Within r²SCAN, Ba2PbSnO6 (space group P4/mmm) (-0.5% uniaxial strain along [110]) is found to have a strain energy per atom of 0.329 meV/atom and a uniaxial tensile stress (negative in compression) of -1.151 GPa.

In2NP (space group R3m) (-1% biaxial strain in the (0001) plane) was studied in WC, where its strain energy per atom equals 2.031 meV/atom and its mean in-plane stress (negative in compression) equals -1.554 GPa.

Cd4TeSSe2 (space group P3m1) ((0001)-plane biaxial strain: -3%) was studied in PET-MAD-S 1.6 (machine-learned potential), where its strain energy per atom equals 13.19 meV/atom and its mean in-plane stress (negative in compression) equals -2.448 GPa.

Within MEAM (force field), Pd5Cu2 (space group C2/m) ([100]–[010] shear strain: +1.8%) is found to have a strain energy per atom of 1.139 meV/atom and a shear stress τ of 1.485 GPa.